W2MoAl3N6 (P3m1), In substituting for Mo, 1 in 4 / PBEsol (remark: doubtful: the cells may differ in a second way, such as a distortion that only some of them made, so their differences needn't come from the stated change) / density of states within about 0.4 eV of the Fermi level: 0.397 states/eV per atom / spin polarisation near the Fermi level: -2.03 % / net spin moment of the cell: 1.423 μB / largest spin moment on one atom: 0.191 μB
gamma′-AlCu₃ / r²SCAN / density of states within about 0.4 eV of the Fermi level: 0.288 states/eV per atom
Hf8Al2C3N3 (P-3m1), neutral Hf vacancy (next to 3 C), 48-atom cell / MGGAC / density of states within about 0.4 eV of the Fermi level: 0.270 states/eV per atom
YPdSn (P-62m) / HSE06 / density of states within about 0.4 eV of the Fermi level: 0.310 states/eV per atom / shear modulus (Hill average): 47.57 GPa / Young's modulus (Hill average): 123.4 GPa / elastic constant C11: 166.2 GPa / elastic constant C12: 58.04 GPa / elastic constant C13: 84.70 GPa
Al₃LaNi₂ (P6/mmm), neutral antisite Ni on the Al sublattice, 36-atom cell / PBEsol / density of states within about 0.4 eV of the Fermi level: 0.679 states/eV per atom
CoSi₂WZr (I4̄m2), neutral Co monovacancy, 25-atom cell / HSE06 / density of states within about 0.4 eV of the Fermi level: 0.407 states/eV per atom / spin polarisation near the Fermi level: 9.81 % / net spin moment of the cell: 9.322 μB / largest spin moment on one atom: 1.849 μB
AuIn₈Y₂ (Cmmm), substitutional Zr impurity at the Y site, 1 in 6 / WC / density of states within about 0.4 eV of the Fermi level: 0.442 states/eV per atom
CuFePdPt (I4̄m2), substitutional Co impurity at the Pd site, 1 in 8 / PBEsol / density of states within about 0.4 eV of the Fermi level: 0.566 states/eV per atom / spin polarisation near the Fermi level: -38.66 % / net spin moment of the cell: 31.61 μB / largest spin moment on one atom: 3.168 μB
LaPPd₅ (P4/mmm) / r²SCAN / density of states within about 0.4 eV of the Fermi level: 0.362 states/eV per atom
Rh5Co7 (P3m1) / BLYP / density of states within about 0.4 eV of the Fermi level: 1.262 states/eV per atom / spin polarisation near the Fermi level: -11.54 % / largest spin moment on one atom: 1.806 μB
Co₂NbRu₄Ta (Pmm2), neutral antisite Co on the Ta sublattice, 32-atom cell / TM / density of states within about 0.4 eV of the Fermi level: 1.122 states/eV per atom / spin polarisation near the Fermi level: -9.89 % / net spin moment of the cell: 6.48 μB / largest spin moment on one atom: 1.523 μB
CaPt₂ScTi (I4̄m2), substitutional Nb impurity at the Sc site, 1 in 5 / AM05 / density of states within about 0.4 eV of the Fermi level: 0.738 states/eV per atom
Al₃CaGe (P1), substitutional As impurity at the Ge site, 11.1% As / LDA / density of states within about 0.4 eV of the Fermi level: 0.420 states/eV per atom
Al₈Ge (I4/mmm), neutral Al monovacancy (next to 11 Al and 1 Ge), 27-atom cell / SCAN+rVV10 (remark: doubtful) / density of states within about 0.4 eV of the Fermi level: 0.400 states/eV per atom
Cu3Zn (C2/m) / r²SCAN / density of states within about 0.4 eV of the Fermi level: 0.258 states/eV per atom
VNi14Ga (P4/mmm) / N12 / density of states within about 0.4 eV of the Fermi level: 1.471 states/eV per atom / spin polarisation near the Fermi level: -27.87 % / largest spin moment on one atom: 0.531 μB
Co₃Ir₃Mo₂ (P6̄m2), substitutional Re impurity at the Mo site (site 1 of 2), 1 in 6 / HISS / density of states within about 0.4 eV of the Fermi level: 0.342 states/eV per atom / spin polarisation near the Fermi level: 1.53 % / net spin moment of the cell: 17.66 μB / largest spin moment on one atom: 2.272 μB
CaRhZn (C2/m), substitutional Ag impurity at the Zn site, 1 in 12 / r²SCAN / density of states within about 0.4 eV of the Fermi level: 0.527 states/eV per atom
CuMgP (P6₃/mmc), substitutional Ga impurity at the Mg site, 12.5% Ga / LDA / density of states within about 0.4 eV of the Fermi level: 0.166 states/eV per atom
As₃Mo₃Rb₂ (P6̄m2), neutral Mo monovacancy (site 2 of 2), 32-atom cell / N12 / density of states within about 0.4 eV of the Fermi level: 0.468 states/eV per atom
AuBa (Pnma), substitutional Zn impurity at the Au site, 1 in 16 / PBEsol / density of states within about 0.4 eV of the Fermi level: 0.658 states/eV per atom
Cr₂Ir₉Ni (P4/mmm), neutral antisite Ni on the Cr sublattice, 48-atom cell / SOGGA11 / density of states within about 0.4 eV of the Fermi level: 1.057 states/eV per atom / spin polarisation near the Fermi level: 5.78 % / net spin moment of the cell: 1.855 μB / largest spin moment on one atom: 0.986 μB
AgCu₄Sn (F4̄3m), neutral Ag monovacancy, 24-atom cell / WC / density of states within about 0.4 eV of the Fermi level: 0.402 states/eV per atom
Al₃W (Pmm2) / r²SCAN / density of states within about 0.4 eV of the Fermi level: 0.312 states/eV per atom